Relaxed structures from a DFT study of N at the coincidence interface of Cu(111) with Mo(110)

They can include metastable forms and reference structures, such as a clean host or a free molecule. Learned potentials proposed many of the starting structures, and made any amorphous part.

A slab (Cu120Mo64N), relaxed in r2SCAN with the first 36 atoms held:
185
Lattice="0 8.7579 0 -12.641 0 0 0 0 32.21" pbc="T T F"
Mo -4.735 0.002 13.129
Mo -11.056 0.123 13.102
Mo -7.895 0.065 13.141
Mo -1.576 0.065 13.141
Mo -6.315 2.21 13.139
Mo -3.156 2.21 13.139
Mo -12.635 2.297 13.116
Mo -9.477 2.297 13.116
Mo -7.895 4.444 13.141
Mo -4.735 4.381 13.129
Mo -1.576 4.444 13.141
Mo -11.056 4.502 13.102
Mo -6.315 6.589 13.139
Mo -3.156 6.589 13.139
Mo -12.635 6.676 13.116
Mo -9.477 6.676 13.116
Cu -11.056 3.079 15.319
Cu -11.056 7.458 15.319
Cu -12.337 0.943 15.353
Cu -9.775 0.943 15.353
Cu -7.267 1.236 15.44
Cu -2.204 1.236 15.44
Cu -4.735 1.408 15.365
Cu -8.517 3.266 15.421
Cu -0.954 3.266 15.421
Cu -6.01 3.55 15.396
Cu -3.46 3.55 15.396
Cu -12.337 5.322 15.353
Cu -9.775 5.322 15.353
Cu -7.267 5.615 15.44
Cu -2.204 5.615 15.44
Cu -4.735 5.787 15.365
Cu -8.517 7.645 15.421
Cu -0.954 7.645 15.421
Cu -6.01 7.929 15.396
Cu -3.46 7.929 15.396
Mo -12.638 0.074 6.494
Mo -9.474 0.074 6.493
Mo -6.315 0.059 6.5
Mo -3.156 0.059 6.499
Mo -4.736 2.246 6.501
Mo -11.056 2.266 6.492
Mo -7.895 2.256 6.497
Mo -1.577 2.256 6.497
Mo -6.316 4.438 6.5
Mo -3.156 4.438 6.5
Mo -12.637 4.452 6.493
Mo -9.474 4.452 6.494
Mo -11.056 6.645 6.492
Mo -7.895 6.635 6.497
Mo -4.736 6.624 6.501
Mo -1.577 6.635 6.497
Mo -11.056 0.077 8.648
Mo -11.056 4.456 8.648
Mo -12.637 6.642 8.65
Mo -7.895 0.066 8.655
Mo -4.735 0.055 8.659
Mo -1.576 0.066 8.656
Mo -6.315 2.248 8.659
Mo -3.156 2.248 8.659
Mo -12.637 2.263 8.651
Mo -9.475 2.263 8.65
Mo -7.895 4.445 8.656
Mo -4.735 4.435 8.659
Mo -1.576 4.445 8.656
Mo -9.476 6.643 8.65
Mo -6.315 6.627 8.658
Mo -3.156 6.627 8.658
Mo -6.316 0.047 10.911
Mo -3.156 0.047 10.912
Mo -12.638 0.084 10.9
Mo -9.475 0.085 10.899
Mo -4.736 2.228 10.911
Mo -11.056 2.281 10.895
Mo -7.895 2.255 10.908
Mo -1.576 2.255 10.909
Mo -6.316 4.426 10.911
Mo -3.156 4.426 10.911
Mo -12.638 4.464 10.9
Mo -9.475 4.463 10.899
Mo -7.895 6.635 10.908
Mo -4.736 6.607 10.911
Mo -1.576 6.634 10.909
Mo -11.056 6.66 10.894
Cu -11.057 0.355 17.429
Cu -12.327 2.56 17.448
Cu -9.785 2.56 17.443
Cu -11.057 4.733 17.431
Cu -12.328 6.939 17.445
Cu -9.786 6.938 17.444
Cu -8.509 0.417 17.475
Cu -0.961 0.419 17.477
Cu -5.978 0.512 17.494
Cu -3.487 0.51 17.496
Cu -7.236 2.662 17.5
Cu -4.733 2.713 17.486
Cu -2.231 2.663 17.501
Cu -8.508 4.795 17.478
Cu -0.96 4.797 17.477
Cu -5.979 4.89 17.495
Cu -3.487 4.89 17.497
Cu -7.235 7.041 17.498
Cu -2.231 7.042 17.503
Cu -4.732 7.093 17.488
Cu -11.055 1.865 19.5
Cu -8.52 1.892 19.528
Cu -0.95 1.892 19.537
Cu -12.326 4.061 19.514
Cu -9.789 4.063 19.508
Cu -11.058 6.244 19.498
Cu -8.516 6.271 19.525
Cu -0.953 6.269 19.535
Cu -12.323 8.44 19.507
Cu -9.788 8.441 19.503
Cu -7.25 8.479 19.549
Cu -5.988 1.922 19.569
Cu -3.478 1.921 19.568
Cu -7.248 4.098 19.555
Cu -4.733 4.113 19.567
Cu -2.217 4.099 19.556
Cu -5.986 6.3 19.567
Cu -3.478 6.3 19.569
Cu -4.733 8.497 19.568
Cu -2.216 8.483 19.557
Cu -12.319 1.151 21.576
Cu -9.79 1.154 21.573
Cu -7.26 1.171 21.608
Cu -4.732 1.177 21.643
Cu -2.211 1.172 21.625
Cu -11.057 3.339 21.57
Cu -0.949 3.347 21.606
Cu -8.524 3.351 21.591
Cu -5.991 3.362 21.636
Cu -3.472 3.36 21.631
Cu -12.325 5.529 21.578
Cu -9.79 5.534 21.568
Cu -7.256 5.547 21.61
Cu -4.731 5.547 21.636
Cu -2.211 5.541 21.62
Cu -11.056 7.718 21.565
Cu -8.526 7.731 21.585
Cu -5.994 7.744 21.624
Cu -3.472 7.745 21.628
Cu -0.947 7.729 21.595
Cu -11.052 0.421 23.627
Cu -8.531 0.429 23.643
Cu -12.318 2.61 23.639
Cu -9.792 2.614 23.63
Cu -11.048 4.803 23.62
Cu -8.533 4.81 23.638
Cu -12.31 6.991 23.626
Cu -9.791 6.994 23.628
Cu -6.001 0.431 23.677
Cu -3.469 0.43 23.698
Cu -0.94 0.421 23.65
Cu -7.264 2.621 23.667
Cu -4.729 2.62 23.712
Cu -2.21 2.616 23.696
Cu -5.998 4.805 23.696
Cu -3.47 4.795 23.702
Cu -0.943 4.795 23.672
Cu -7.272 7.003 23.652
Cu -4.738 6.987 23.675
Cu -2.202 6.982 23.66
Cu -11.041 1.876 25.675
Cu -8.54 1.882 25.69
Cu -6.038 1.866 25.715
Cu -0.897 1.858 25.689
Cu -12.279 4.074 25.671
Cu -9.792 4.069 25.678
Cu -7.303 4.083 25.695
Cu -11.041 6.262 25.672
Cu -8.543 6.267 25.687
Cu -6.038 6.282 25.703
Cu -3.467 6.285 25.707
Cu -0.901 6.273 25.681
Cu -12.301 8.445 25.679
Cu -9.792 8.449 25.677
Cu -4.748 8.427 25.708
Cu -2.186 8.423 25.694
Cu -7.28 8.454 25.703
Cu -3.465 1.795 25.815
Cu -4.818 4.119 25.82
Cu -2.12 4.112 25.805
N -3.466 3.347 26.761

A slab (Cu120Mo64N), relaxed in r2SCAN with the first 36 atoms held:
185
Lattice="0 8.7579 0 -12.641 0 0 0 0 32.21" pbc="T T F"
Mo -4.735 0.002 13.129
Mo -11.056 0.123 13.102
Mo -7.895 0.065 13.141
Mo -1.576 0.065 13.141
Mo -6.315 2.21 13.139
Mo -3.156 2.21 13.139
Mo -12.635 2.297 13.116
Mo -9.477 2.297 13.116
Mo -7.895 4.444 13.141
Mo -4.735 4.381 13.129
Mo -1.576 4.444 13.141
Mo -11.056 4.502 13.102
Mo -6.315 6.589 13.139
Mo -3.156 6.589 13.139
Mo -12.635 6.676 13.116
Mo -9.477 6.676 13.116
Cu -11.056 3.079 15.319
Cu -11.056 7.458 15.319
Cu -12.337 0.943 15.353
Cu -9.775 0.943 15.353
Cu -7.267 1.236 15.44
Cu -2.204 1.236 15.44
Cu -4.735 1.408 15.365
Cu -8.517 3.266 15.421
Cu -0.954 3.266 15.421
Cu -6.01 3.55 15.396
Cu -3.46 3.55 15.396
Cu -12.337 5.322 15.353
Cu -9.775 5.322 15.353
Cu -7.267 5.615 15.44
Cu -2.204 5.615 15.44
Cu -4.735 5.787 15.365
Cu -8.517 7.645 15.421
Cu -0.954 7.645 15.421
Cu -6.01 7.929 15.396
Cu -3.46 7.929 15.396
Mo -12.637 0.073 6.493
Mo -9.473 0.073 6.493
Mo -6.314 0.059 6.499
Mo -3.155 0.059 6.499
Mo -4.735 2.245 6.501
Mo -11.055 2.266 6.491
Mo -7.893 2.255 6.497
Mo -1.576 2.255 6.496
Mo -6.314 4.438 6.499
Mo -3.155 4.437 6.499
Mo -12.637 4.452 6.493
Mo -9.473 4.452 6.493
Mo -11.055 6.645 6.491
Mo -7.893 6.635 6.497
Mo -4.735 6.624 6.501
Mo -1.576 6.635 6.497
Mo -11.056 0.077 8.648
Mo -9.475 2.263 8.65
Mo -11.056 4.456 8.647
Mo -7.894 0.066 8.656
Mo -4.734 0.055 8.659
Mo -1.576 0.066 8.655
Mo -6.314 2.248 8.658
Mo -3.155 2.248 8.658
Mo -12.636 2.263 8.65
Mo -7.894 4.445 8.655
Mo -4.734 4.434 8.659
Mo -1.576 4.445 8.655
Mo -12.636 6.642 8.65
Mo -9.475 6.642 8.65
Mo -6.314 6.627 8.658
Mo -3.155 6.626 8.658
Mo -6.315 0.047 10.911
Mo -3.155 0.047 10.912
Mo -12.637 0.084 10.9
Mo -9.474 0.084 10.899
Mo -4.735 2.228 10.911
Mo -11.055 2.281 10.895
Mo -7.894 2.255 10.908
Mo -1.576 2.255 10.908
Mo -6.315 4.426 10.911
Mo -3.154 4.425 10.912
Mo -12.637 4.463 10.899
Mo -9.474 4.463 10.899
Mo -7.894 6.634 10.908
Mo -4.735 6.607 10.911
Mo -1.576 6.634 10.908
Mo -11.055 6.66 10.894
Cu -11.056 0.354 17.43
Cu -12.326 2.559 17.442
Cu -9.785 2.561 17.447
Cu -11.056 4.734 17.427
Cu -12.326 6.937 17.445
Cu -9.785 6.941 17.447
Cu -8.51 0.419 17.477
Cu -0.961 0.415 17.476
Cu -5.982 0.512 17.498
Cu -3.49 0.51 17.495
Cu -7.238 2.664 17.501
Cu -4.736 2.713 17.485
Cu -2.234 2.66 17.5
Cu -8.509 4.798 17.478
Cu -0.961 4.795 17.474
Cu -5.982 4.892 17.499
Cu -3.49 4.89 17.496
Cu -7.238 7.044 17.5
Cu -2.234 7.041 17.499
Cu -4.736 7.093 17.485
Cu -11.056 1.864 19.5
Cu -8.518 1.893 19.535
Cu -0.951 1.889 19.526
Cu -12.323 4.061 19.505
Cu -9.789 4.064 19.507
Cu -2.22 4.099 19.548
Cu -11.054 6.243 19.499
Cu -8.519 6.274 19.533
Cu -0.952 6.268 19.524
Cu -12.323 8.438 19.507
Cu -9.787 8.444 19.511
Cu -5.993 1.923 19.571
Cu -3.484 1.921 19.567
Cu -7.254 4.102 19.555
Cu -4.738 4.114 19.565
Cu -5.993 6.307 19.57
Cu -3.483 6.301 19.564
Cu -7.254 8.483 19.559
Cu -4.739 8.495 19.569
Cu -2.221 8.479 19.552
Cu -12.321 1.151 21.571
Cu -9.788 1.151 21.579
Cu -7.262 1.169 21.63
Cu -4.739 1.174 21.645
Cu -2.214 1.169 21.608
Cu -11.053 3.337 21.567
Cu -0.949 3.349 21.586
Cu -8.523 3.351 21.596
Cu -6 3.365 21.63
Cu -3.479 3.364 21.623
Cu -12.321 5.531 21.567
Cu -9.79 5.531 21.576
Cu -2.212 5.548 21.605
Cu -7.262 5.552 21.618
Cu -4.738 5.557 21.631
Cu -11.054 7.717 21.568
Cu -8.525 7.73 21.598
Cu -6 7.747 21.644
Cu -3.478 7.744 21.624
Cu -0.947 7.728 21.586
Cu -11.06 0.423 23.623
Cu -0.939 0.429 23.639
Cu -12.32 2.615 23.624
Cu -9.789 2.604 23.635
Cu -11.059 4.797 23.624
Cu -8.536 4.799 23.643
Cu -0.94 4.803 23.639
Cu -12.321 6.991 23.63
Cu -9.801 6.987 23.633
Cu -8.528 0.413 23.668
Cu -6.002 0.429 23.713
Cu -3.473 0.421 23.693
Cu -7.256 2.617 23.681
Cu -4.745 2.62 23.695
Cu -2.211 2.614 23.66
Cu -6 4.818 23.677
Cu -3.465 4.808 23.666
Cu -7.275 7.002 23.686
Cu -4.728 7.006 23.699
Cu -2.2 6.997 23.657
Cu -11.066 1.872 25.67
Cu -8.567 1.899 25.691
Cu -3.433 1.906 25.712
Cu -0.929 1.877 25.683
Cu -12.317 4.058 25.675
Cu -9.808 4.062 25.677
Cu -7.28 4.111 25.692
Cu -4.721 4.114 25.703
Cu -2.188 4.068 25.697
Cu -11.073 6.242 25.676
Cu -8.576 6.243 25.684
Cu -3.423 6.25 25.702
Cu -0.921 6.246 25.688
Cu -6.002 6.255 25.717
Cu -12.317 8.44 25.676
Cu -9.836 8.432 25.67
Cu -2.16 8.438 25.691
Cu -6.001 1.996 25.828
Cu -7.369 8.403 25.823
Cu -4.633 8.406 25.835
N -6.007 0.422 26.736
